diamond-cubic Ge (Fd-3m), B on Ge's site by DD-RSH-CAM (remark: this method missed its lab check) => highest stable charge 0.00 e, lowest stable charge -1 e
gaseous Mo(tBu)Cl5, name: (tert-butyl)pentachloromolybdenum by binary-encounter-Bethe (BEB) theory on Hartree-Fock orbitals with an ωB97M-V threshold (remark: not checked against measurements; Hartree-Fock's electronic state may differ from DFT's) => electron-impact ionization rate coefficient (Maxwellian electrons, kT = 2 eV) 5.1e-16 m³/s, electron-impact ionization rate coefficient (Maxwellian electrons, kT = 3 eV) 4.8e-15 m³/s, electron-impact ionization rate coefficient (Maxwellian electrons, kT = 5 eV) 3.5e-14 m³/s, electron-impact ionization rate coefficient (Maxwellian electrons, kT = 10 eV) 1.9e-13 m³/s
gas-phase dissociation InMe2(NCO)⁻ → InMe2 + NCO⁻ by ωB97M-V//ωB97X-D3(BJ) (remark: not checked against measurements) => dissociation energy at 0 K 1.66 eV
non-crystalline In-Ga oxide of metal composition In:Ga = 1:1, O atom (bonded to 2 In and 1 Ga at 1.84 to 2.24 Å), no defects, quench #1 by HSE06 on r2SCAN geometries (remark: such values missed their lab check; a learned potential made the glass) => quadrupole coupling C_Q of ¹⁷O 5.86 MHz
HF-assisted B–F bond hydrolysis in aqueous [B(OH)₃-F]⁻, 3 additional explicit water molecules, 1 M etchant, dissociative pathway by ωB97M-V/C-PCM//B3LYP-D4 (remark: this method missed its lab check; the change with temperature is unreliable) => log10 of the Eyring rate per bond in s⁻¹ (80 °C, 1 mol/L of etchant) 7.4
wurtzite zinc oxide (P6₃mc), Mo replacing Zn (Mo_Zn) by r2SCAN meta-GGA (remark: the spin is unsure) => unpaired electrons (charge +4) 0.0, unpaired electrons (charge +3) 1, unpaired electrons (charge +2) 2, local moment on the Mo atom (charge +3, in its PAW sphere) 0.83 μB, local moment on the Mo atom (charge +2, in its PAW sphere) 1.63 μB
amorphous InGaZnO4, O atom (bonded to 1 Ga and 3 Zn at 1.81 to 2.19 Å), defect-free, quenched sample 1 by r2SCAN with semicore states (remark: such values missed their lab check; a learned potential made the glass) => quadrupole coupling C_Q of ¹⁷O -3.39 MHz
gaseous TaOBr2, name: dibromooxotantalum by binary-encounter-Bethe (BEB) theory on Hartree-Fock orbitals with an ωB97M-V threshold (remark: not checked against measurements; Hartree-Fock's electronic state may differ from DFT's) => peak total electron-impact ionization cross section 12.5 Å², electron energy at the peak of the ionization cross section 70 eV
an O vacancy near the interface of amorphous Al2O3 on bixbyite In2O3(001), 4.7 Å into the bixbyite In2O3 from interface 1 by HSE06 hybrid DFT (remark: one site in one model; one charge is only metastable; this method missed its lab check) => transition level above valence band of bixbyite In2O3 (+1/0) 2.71 eV
W (Im-3m), interstitial F by RPBE (remark: not checked against measurements) => formation energy relative to that of F's most stable site 0.78 eV
T-phase (P42/nmc) HfO₂ (001) film with 6 layers of metal ions and vacuum on both sides, H₂O adsorbed on both surfaces at 3 per 25 Å² each, indexed to lattice parameters 3.6, 3.6 and 5.2 Å by PBEsol on r2SCAN+rVV10 geometries (remark: not checked against measurements) => energy of the crystal that it was cut from relative to the bulk monoclinic (P21/c) phase 134.8 meV per cation
tetragonal lead titanate, W replacing Ti (W_Ti) by DD-RSH-CAM => emission width at 300 K (hole capture at charge +1) 0.71 eV
cyclo[CH₂CH₂CH₂CH₂CH₂CH₂]* on Ru(10-11) by rev-vdW-DF2 => C-C bond length within the adsorbate 1.53 Å
the gas-phase dissociative ionization e⁻ + Ru(EtCp)Et(CO) → RuEt(CO)⁺ (rearranged) + EtCp + 2 e⁻ by ωB97M-V//ωB97X-D3(BJ) (remark: not checked against measurements; a ground state's spin is unsure) => thermochemical threshold energy at 0 K 11.05 eV
aqueous conversion of [NbO(NO3)(OH)2(H2O)2] (distorted octahedral, singlet, ligand bound by 1 O) to [NbO(NO3)(OH)2(H2O)2] (pentagonal bipyramidal, singlet, ligand bound by 2 O), ligand, in any protonation state: nitrate by PBE0-D3(BJ)/SMD//B3LYP-D4 with no outer waters (remark: not checked against measurements) => standard Gibbs energy change at 25 °C 18.9 kJ/mol
gaseous AuCl3, name: gold trichloride by B2GP-PLYP-D3(BJ)//ωB97X-D3(BJ) (remark: not checked against measurements; spin-contaminated) => vertical ionization energy 11.05 eV
gas-phase dissociative electron attachment e⁻ + n-C4F9 → n-C3F7 + CF2⁻, parent molecule: nonafluorobutyl radical by ωB97M-V//ωB97X-D3(BJ) (remark: not checked against measurements) => thermochemical threshold energy at 0 K 2.00 eV
acid dissociation [Ge(C₂H₃O₂)(OH)₃(H₂O)] ⇌ [Ge(C₂H₃O₂)(OH)₄]⁻ + H⁺ in water, ligand, in any protonation state: acetate by PBE0-D3(BJ)/SMD//B3LYP-D4 with no outer waters and a literature proton hydration energy (remark: the same calculation in ωB97M-V/SMD missed its lab check; the method's mean absolute error on like measurements is 4.1 log units) => pKa at 25 °C 2.2
further Si atom added to Mo(110) with an existing Si coverage of 14.3 atoms nm⁻², supercell area of 1.12 nm² by optB88-vdW//rev-vdW-DF2 (remark: the same calculation in rev-vdW-DF2 missed its lab check on clean surfaces; the surface itself rearranges; the layer rearranges into a higher form than its reference, and a lower one may exist) => formation energy (against SiH4(g) and H2(g)) -0.01 eV, change in adsorption energy from the clean surface (positive if weaker) 1.04 eV
zinc-blende Si₀.₅Ge₀.₅, vacancy–H defect pair (V_Si–Hᵢ), ordered alloy, q = -2, S = 1/2, near-Cs symmetry by DD-PBE0 on HSE06 geometries => net spin on all the Ge atoms 0.58 electrons, net spin on all the H atoms 0.03 electrons, net spin on all the Si atoms 0.39 electrons
bare RuAl(110) surface, Si atom (bonded to N and 3 C) of intact adsorbed SiMe3(NMe2), coverage = 1.00/nm2 by r2SCAN ΔSCF on r2SCAN+rVV10 geometries (remark: not checked against measurements; the hole is probably overscreened in this small cell) => core-level Si 2p3/2 binding-energy shift (relative to Si bonded to N and 3 C in gaseous SiMe3(NMe2), after adding the adsorbate-free surface's work function) 0.03 eV, final-state (screening) part of the Si 2p3/2 shift (relative to Si bonded to N and 3 C in gaseous SiMe3(NMe2), after adding the adsorbate-free surface's work function) -1.73 eV
5-layer stack of BN in Ab Bc Ab Bc Ab stacking, stacking listed bottom to top, anions in uppercase by DFT-LDA (remark: not checked against measurements) => lattice constant (fixed at the lone layer's) 2.489 Å, electrostatic potential step (vacuum above minus below) 0.0 mV, out-of-plane 2D polarization (positive upward) 0.000 pC/m
a-In–Ga–Zn–O with cation ratio In:Ga:Zn = 1:3:6, In atom (bonded to 5 O; 2.46 Å from the defect) at an O vacancy (charge +2; the missing O was bonded to 1 In, 1 Ga and 1 Zn; nearest metals Ga at 2.3 Å, Zn at 2.4 Å, In at 2.5 Å, Ga at 2.7 Å and Zn at 3.2 Å) by LAK on r2SCAN geometries (remark: such values missed their lab check, which had only other elements; a learned potential made the glass) => quadrupole coupling C_Q of ¹¹⁵In -207 MHz
extra Al atom in organosilicate glass (SiCOH) with CH₂ as a quarter of its bridges, q = 0, mean over supercells by r2SCAN meta-GGA (remark: the glass is a bond-switching model) => Bader charge of Al (at the transition state of migration) 1.02 e, net spin moment (at the transition state of migration) 1 μB, distance from Al to its nearest atom (at the transition state of migration) 1.66 Å, strain energy of the glass (at the transition state of migration) 3.61 eV